PET-OMat-S+D3(BJ) (machine-learned potential) predicts that monoclinic Ga2S3 has a formation energy from the elements of -0.77 eV per atom. Experiment gives Ga2S3 (Cc) a formation enthalpy of -516.3 kJ/mol (298 K). r2SCAN predicts that TiTaNi2Al2Si2 (Pmm2) has a formation energy from the elements of -0.33 eV per atom.